First-principles data

1. orthorhombic CdZn₂O₃ [Imm2], gap: HSE06, wavelength: 589, thickness: 500: r²SCAN+rVV10 computed Kane parameter E_p for the transition across the lowest direct bandgap 4.20 eV